DFT results

rev-vdW-DF2 gives ZnCdCuO3 in P4mm a DOS near EF (about ±0.4 eV) of 0.322 states/eV per atom, a near-EF spin polarization of -1.96 % and a largest atomic spin magnetic moment of 0.105 μ_B.
DFT-LDA predicts that ordered Sn₀.₅Si₀.₅C in P3m1 has a cell volume per atom of 12.6 Å3/atom.
rev-vdW-DF2 gives ordered TiSi₀.₅Ge₀.₅ in P-6m2 (remark: doubtful) a DOS near EF (about ±0.2 eV) of 0.454 states/eV per atom.
DFT (PBE) predicts that GeAs₂STe₃ in Imm2 has a mass per unit volume of 5.426 g/cm3, a mean NN distance of 2.568 Å, a unit cell dimension a of 5.718 Å, a length of lattice vector b of 5.759 Å, a lattice constant c of 11.85 Å and an average first-shell bond length around the As site of 2.839 Å.
PW91 gives Cd₆S₃SeTe₂ in P3m1 (remark: doubtful: the gap is so narrow that the bands may be crossed or inverted) a calculated smallest direct gap of 0.021 eV.
MACE-MPA-0+D3(BJ) (machine-learned potential) predicts that Ta₂LuYO₈ in P2 has a polycrystalline shear modulus in the Voigt-Reuss-Hill approximation of 62.85 GPa and a Hill-averaged Young's modulus of 163.4 GPa.
PET-MAD-S 1.6 (machine-learned potential) gives NbZrPbSrO₆ in P4mm (external pressure of 5 GPa) a cell volume per atom of 13.4 Å3/atom.
MACE-MPA-0 (machine-learned potential) predicts that AgRhPtBi in F-43m has a cell volume per atom of 18.4 Å3/atom.
B3PW91 predicts that ordered Sn₀.₂₅Ge₀.₇₅ in P-6m2 (+2% biaxial (0001) strain at constant perpendicular cell length) (remark: doubtful) has a calculated smallest direct gap of 0.475 eV.
r2SCAN meta-GGA predicts that SnPb₃Te₄ in Cmmm has a calculated smallest direct gap of 0.634 eV.
r2SCAN meta-GGA gives Ga4N3Sb in P3m1 a formation energy per atom of -0.37 eV per atom.
DFT (PBE) predicts that TiCrAlC in P-3m1 (-1% biaxial strain in the (0001) plane) has a unit cell dimension a of 2.933 Å, a lattice constant c of 13.20 Å, a mass per unit volume of 4.689 g/cm3, a mean NN distance of 2.186 Å, a d_min(Cr–first shell) of 1.983 Å and a distance from Cr to its farthest first-shell neighbor of 1.983 Å.
SevenNet-0 (machine-learned potential) gives InSc₂BN₄ in P4/mmm a C44 of 70.70 GPa.
DFT (PBEsol) gives NbMoN2 in P-3m1 (+2% uniaxial strain along [0001]) a DOS near EF (about ±0.2 eV) of 0.412 states/eV per atom.
DFT (PBE) predicts that TiSi₄C₅ in R3m (+2.4% equibiaxial strain in (11-20)) has a cell volume per atom of 11.5 Å3/atom.
DFT (PBE) gives In₅AuS₈ in F-43m (remark: doubtful: it includes the strain energy of another functional's geometry) a formation energy per atom of -0.49 eV per atom.